rhombohedral Ba2Pd6GaAs (R-3m) | HSE (remark: doubtful: it includes the strain energy of another functional's geometry) | energy of formation -0.85 eV/atom
monoclinic MgSc2Br6 (C2/m), freestanding sheet, 1-layer-thick film | r2SCAN+D3(BJ) | energy of formation -1.86 eV/atom
orthorhombic HgZn4Te5 (Imm2) | LDA (remark: doubtful: it includes the strain energy of another functional's geometry) | energy of formation -0.35 eV/atom
monoclinic Y6Si2CI6 (C2/m) | SevenNet-l3i5 (machine-learned potential) (remark: doubtful: it includes the strain energy of another functional's geometry) | energy of formation -1.17 eV/atom
monoclinic MoVTe4 (Cm) | PET-MAD-S 1.6 (machine-learned potential) (remark: doubtful: it includes the strain energy of another functional's geometry) | energy of formation -0.33 eV/atom
monoclinic Ag2GeTe3 (Cc) | r²SCAN | energy of formation -0.09 eV/atom
monoclinic Mn2CoNi (C2/m) | MACE-MPA-0 (machine-learned potential) | energy of formation -0.02 eV/atom
Mo3Ru5 (P-6m2) | GGA-PBEsol | energy of formation 0.06 eV/atom
tetragonal Hf3TiIn2Al2 (I4mm) | GGA-PBEsol | energy of formation -0.31 eV/atom
trigonal Y9Al3SO2 (P-3m1) | HSE | energy of formation -1.24 eV/atom
tetragonal LaVNiP2 (I-4m2) | optPBE-vdW (remark: doubtful: it includes the strain energy of another functional's geometry) | energy of formation -0.99 eV/atom
tetragonal W2CoPt (I4/mmm) | GGA-PBEsol | energy of formation -0.11 eV/atom
Cd4Hg2S3Te3 (Cm) | PET-OMAD-S (machine-learned potential) | energy of formation -0.34 eV/atom
hexagonal CrRu2 (P63/mmc) | LDA (remark: doubtful: it includes the strain energy of another functional's geometry) | energy of formation 0.07 eV/atom
tetragonal Zr5NiZn4 (P4/mmm) | r²SCAN | energy of formation -0.30 eV/atom
Ti3Nb2Ru5 (P4/mmm) | PET-OMat-S (machine-learned potential) | energy of formation -0.52 eV/atom